DFT results

4H-NbSe2 (P-6m2) by r2SCAN+rVV10 -> nearest-neighbour Nb–Se distance 2.60 Å
MgSn(BO3)2 (R-3) by DFT (r2SCAN) -> nearest-neighbour B–O distance 1.38 Å, nearest-neighbour Sn–O distance 2.07 Å, nearest-neighbour Mg–O distance 2.11 Å
NiPdF6 (R-3) by r2SCAN+U -> nearest-neighbour Pd–F distance 1.92 Å, nearest-neighbour Ni–F distance 1.99 Å
In2Sn2S5 (C2/m) by r2SCAN+rVV10 -> nearest-neighbour In–S distance 2.41 Å, nearest-neighbour Sn–S distance 2.68 Å
rhombohedral BiAs (#160) by r2SCAN+rVV10 -> nearest-neighbour Bi–As distance 2.82 Å
rhombohedral CuGePS (#160) by DFT (r2SCAN) -> nearest-neighbour Ge–S distance 2.21 Å, nearest-neighbour Cu–P distance 2.22 Å
tetragonal SrSbTe2F (#129) by r2SCAN+rVV10 -> nearest-neighbour Sr–F distance 2.52 Å, nearest-neighbour Sb–Te distance 2.75 Å
monoclinic NaNbCl6 (#14) by r2SCAN+rVV10 -> nearest-neighbour Nb–Cl distance 2.28 Å, nearest-neighbour Na–Cl distance 2.75 Å
monoclinic Bi4As3S (#6) by r2SCAN+rVV10 -> nearest-neighbour Bi–As distance 2.80 Å, nearest-neighbour Bi–S distance 2.81 Å
La2Cr2Si2C (I4/mmm) by r2SCAN+rVV10 -> nearest-neighbour Cr–C distance 2.00 Å, nearest-neighbour Cr–Si distance 2.53 Å, nearest-neighbour La–C distance 2.70 Å
CuV4O11 (Cm) by DFT (r2SCAN) -> nearest-neighbour V–O distance 1.62 Å, nearest-neighbour Cu–O distance 1.85 Å
pyrochlore Ca2Ru2O7 by DFT (r2SCAN) -> nearest-neighbour Ru–O distance 1.93 Å, nearest-neighbour Ca–O distance 2.21 Å
pyrochlore Y2Ti2O7 by DFT (r2SCAN) -> nearest-neighbour Ti–O distance 1.96 Å, nearest-neighbour Y–O distance 2.19 Å
rhombohedral Ba2Ni2Ir (#166) by r2SCAN+rVV10 -> nearest-neighbour Ni–Ir distance 2.47 Å, nearest-neighbour Ba–Ni distance 2.77 Å
orthorhombic Sr3Pd (#63) by r2SCAN+rVV10 -> nearest-neighbour Sr–Pd distance 3.07 Å
rhombohedral ordered CdTe0.25Se0.75 (#160) by r2SCAN+rVV10 -> nearest-neighbour Cd–Se distance 2.63 Å, nearest-neighbour Cd–Te distance 2.77 Å
cubic Ni2AlO4 (#227) by DFT (r2SCAN) -> nearest-neighbour Al–O distance 1.80 Å, nearest-neighbour Ni–O distance 2.00 Å
orthorhombic Sr2Co2O5 (#46) by r2SCAN+U -> nearest-neighbour Co–O distance 1.81 Å, nearest-neighbour Sr–O distance 2.43 Å
monoclinic Cu2IrO5 (#15) by DFT (r2SCAN) -> nearest-neighbour Cu–O distance 1.87 Å, nearest-neighbour Ir–O distance 1.88 Å
triclinic C5H8NO8PSr2 (#2) by r2SCAN+rVV10 -> nearest-neighbour O–H distance 0.97 Å, nearest-neighbour C–H distance 1.09 Å, nearest-neighbour C–O distance 1.25 Å, nearest-neighbour C–N distance 1.46 Å, nearest-neighbour P–O distance 1.52 Å, nearest-neighbour Sr–O distance 2.47 Å
tetragonal ScCu5Zn2 (#123) by DFT (r2SCAN) -> closest Cu–Cu contact distance 2.50 Å, nearest-neighbour Cu–Zn distance 2.50 Å, nearest-neighbour Sc–Cu distance 2.67 Å
monoclinic WO3 (#14) by DFT (r2SCAN) -> nearest-neighbour W–O distance 1.75 Å
tetragonal HoPd2Ge2 (#139) by DFT (r2SCAN) -> closest Ge–Ge contact distance 2.40 Å, nearest-neighbour Pd–Ge distance 2.49 Å, nearest-neighbour Ho–Ge distance 3.21 Å
orthorhombic Ba2PdF6 (#64) by DFT (r2SCAN) -> nearest-neighbour Pd–F distance 1.98 Å, nearest-neighbour Ba–F distance 2.65 Å
wolframite-type InTaO4 by DFT (r2SCAN) -> nearest-neighbour Ta–O distance 1.89 Å, nearest-neighbour In–O distance 2.13 Å
monoclinic TlScP2S7 (#5) by r2SCAN+rVV10 -> nearest-neighbour P–S distance 2.01 Å, nearest-neighbour Sc–S distance 2.55 Å, nearest-neighbour Tl–S distance 3.38 Å
monoclinic C4H4O4Pb (#14) by r2SCAN+rVV10 -> nearest-neighbour H–C distance 1.09 Å, nearest-neighbour C–O distance 1.25 Å, nearest-neighbour Pb–O distance 2.58 Å
orthorhombic BeGaI3 (#40) by r2SCAN+rVV10 -> nearest-neighbour Be–I distance 2.35 Å, nearest-neighbour Ga–I distance 3.14 Å
chalcopyrite CuInS2 by DFT (r2SCAN) -> nearest-neighbour Cu–S distance 2.31 Å, nearest-neighbour In–S distance 2.49 Å
hexagonal GaTe (#194) by r2SCAN+rVV10 -> closest Ga–Ga contact distance 2.43 Å, nearest-neighbour Ga–Te distance 2.66 Å
o-MoRuP by DFT (r2SCAN) -> nearest-neighbour Ru–P distance 2.30 Å, nearest-neighbour Mo–P distance 2.45 Å
hexagonal V2GeC (#194) by DFT (r2SCAN) -> nearest-neighbour V–C distance 2.04 Å, nearest-neighbour V–Ge distance 2.60 Å